DFT results

formula, space group, system, method, remark, electron band mass [m₀]
SnGeSe2S2, #10, -, PBE+D3(BJ), doubtful: the gap is so narrow that the bands may be inverted, 0.41
P-aurous bromide, -, "sheet, 3 layers thick", vdW-DF-cx, -, 0.64
HfGeO4, P2/c, -, PBE+U, -, 0.52
Ba5Sr3Zn4S12, Pm, -, GLLB-SC, -, 0.46
SrMgAlTaO6, #216, -, revPBE, -, 0.38
NaAg2Al3O6, C2/m, -, r2SCAN+D4, -, 0.37
AgBiOCl2, #63, "sheet, 1 ML", r2SCAN+rVV10, -, 0.47
Cd3HgSTe2Se, #8, -, r²SCAN, -, 0.06
Mg2HfZrTi2O10, Cm, -, SCAN, doubtful, 3.00
Ba4SiGe3O12, #1, -, r²SCAN, -, 0.46
Ge2SSe, #11, -, LDA, -, 0.25
CsRbPtCl6, F-43m, -, GGA-PBE, -, 0.94
tetragonal SrHfO3, I4/mcm, -, GGA-PBEsol, -, 0.62
ZrGeO4, Cmmm, -, GGA-PBEsol, -, 0.37
Al3PAs2, P3m1, -, r²SCAN, -, 0.32
diphosphorus trisulfide, #2, -, PBE+D3(BJ), -, 1.01
Ir2SbAsS2, #4, -, GGA-PBEsol, -, 0.57
WSSe, #160, -, PBE+D3(BJ), -, 0.51
epsilon-InSe, P-6m2, "sheet, 2 layers", r2SCAN+rVV10, -, 0.17
normal spinel magnesium indate, -, -, r²SCAN, -, 0.27
ScSb3Se2Te4, #6, "sheet, 2 layers thick", PBE+D3(BJ), -, 0.16
β-gallium monosulfide, -, -, LDA, doubtful, 0.42
YScAl4N6, #8, -, r²SCAN, -, 0.78
Li2BiNbO6, C2/m, -, GGA-PBEsol, -, 0.67
YNbO4, P2/c, -, GGA-PBE, -, 1.99
thortveitite-type YPS, -, -, GGA-PBE, -, 0.53
Tl3SbS4, #217, -, AM05, doubtful, 0.38
Ga12Te9Se2S, #157, -, r2SCAN+D3(BJ), -, 0.18
CdHgZnTe3, #44, -, r²SCAN, -, 0.06
SnGeSSe, #11, -, rev-vdW-DF2, -, 0.22
BiSbP2O10, #2, -, GGA-PBEsol, -, 1.23
W2MoTe4Se2, -, sheet, r²SCAN, -, 0.41